First-principles data

At the r²SCAN+rVV10 level, a slab model of the monoclinic Hf₀.₅Zr₀.₅O₂ (1̄01) surface (P21/c, free-standing, 8 cation layers) (5 H₂O adsorbed on each side of the slab per 35 Å² cell, alternating Hf and Zr cation planes) (remark: not checked against measurements; some molecules are loosely bound and turn easily; sensitive to the arrangement of H) shows a Δ(E_vac − E_VBM) relative to the bare film (bulk VBM, mean of the two faces) of -0.70 eV.